DFT results

BiMg2Sc (space group P4/mmm) by r2SCAN → Mg quadrupolar coupling constant C_Q (absolute value) 7.18 MHz, max. NQR freq. (Mg) 2.11 MHz, EFG V_zz (Bi) 38.7 ×10²¹ V/m², EFG asymmetry parameter η at the Bi site 0.00, Bi quadrupolar coupling constant C_Q (absolute value) 395 MHz, max. NQR freq. (Bi) 65.8 MHz
Ag2S5Sr2Zr (space group C2/m) by r2SCAN → CBM effective mass 0.57 m0
As8HfO18 (space group C2/c) by r2SCAN → r2SCAN band gap without spin-orbit coupling 4.11 eV
Fe4Pd5Pt4 (space group I4/m) by r2SCAN → modulus of elasticity in shear 72.7 GPa, E-modulus 195 GPa, Poisson ratio 0.34, mass density 13.6 g/cm³, hydrostatic bulk modulus 204 GPa, elastic anisotropy (universal index) 0.65
O8ScTlW2 (space group C2/c) by r2SCAN → number of electrons in occupied 6s states per Tl atom 1.9, DOS-weighted average of E − E_VBM over occupied Tl 6s states -1.96 eV, number of electrons in occupied 6p states per Tl atom 0.5, DOS-weighted average of E − E_VBM over occupied Tl 6p states -3.53 eV, number of electrons in occupied 3d states per Sc atom 1.1, DOS-weighted average of E − E_VBM over occupied Sc 3d states -3.45 eV
Na4NpO5 (space group I4/m) by r2SCAN+U → magnitude of the spin contribution to the neptunium magnetic moment in the presence of SOC 0.93 Bohr magnetons
As2F12MnO4S2 (space group Fdd2) by r2SCAN+U shifted to the HSE06 gap → n_∞ 1.50, high-frequency dielectric constant ε_∞ 2.25, n(589 nm) 1.51, long-wavelength Δn 0.056, birefringence (λ = 589 nm) 0.062, ν_d 47
BaRh2Ge4S6 (space group Pbca) by r2SCAN → elastic stiffness constant C11 179 GPa, elastic stiffness constant C12 29.5 GPa, elastic stiffness constant C13 32.7 GPa, elastic stiffness constant C22 189 GPa, elastic stiffness constant C23 30.7 GPa, elastic stiffness constant C33 164 GPa
H4Mg7O24P6 (space group P-1) by r2SCAN → elastic stiffness constant C44 66.2 GPa, elastic stiffness constant C55 54.8 GPa, elastic stiffness constant C66 52.6 GPa, elastic stiffness constant C14 -10.1 GPa, elastic stiffness constant C15 -3.6 GPa, elastic stiffness constant C16 7.5 GPa
C8H6Br2O2 (space group P21/c) by r2SCAN+rVV10 → CBM effective mass 1.90 m0
As3CuLa2Pd4 (space group P-4m2) by r2SCAN → C_abs/V of a small sphere in water (400–700 nm) 17 μm²/μm³, C_abs/V of a small sphere in water (700–1350 nm) 7.7 μm²/μm³
IrRh2Sc3 (space group P-3m1) by r2SCAN → C_abs/V of a small sphere in water (400–700 nm) 23 μm²/μm³, C_abs/V of a small sphere in water (700–1350 nm) 4.7 μm²/μm³